Simulation summary

We ran G0W0 from r2SCAN on ordered MgTe₀.₈S₀.₂ [I4̄m2] and found that its offset of the lowest direct bandgap above the fundamental bandgap in one-shot GW before excitonic corrections is 0.00 eV.
We ran G0W0 from r2SCAN on O₂₀Sn₇Ti₃ [Cmmm] and found that its offset of the lowest direct bandgap above the fundamental bandgap in one-shot GW before excitonic corrections is 0.00 eV.
When rock-salt magnesium selenide [Fm3̄m] is calculated with G0W0 from r2SCAN, the offset of the lowest direct bandgap above the fundamental bandgap in one-shot GW before excitonic corrections is 0.76 eV.
When O₆SnTa₂ [C2/c] is calculated with G0W0 from r2SCAN, the offset of the lowest direct bandgap above the fundamental bandgap in one-shot GW before excitonic corrections is 0.03 eV.
We ran G0W0 from r2SCAN on O₄SnTi [Cmmm] and found that its offset of the lowest direct bandgap above the fundamental bandgap in one-shot GW before excitonic corrections is 0.00 eV.
We ran G0W0 from r2SCAN on Cs2Ag2ZrTe4 [C222] and found that its offset of the lowest direct bandgap above the fundamental bandgap in one-shot GW before excitonic corrections is 0.36 eV.
We ran G0W0 from r2SCAN on 6H-SiC [P63mc] and found that its offset of the lowest direct bandgap above the fundamental bandgap in one-shot GW before excitonic corrections is 1.21 eV.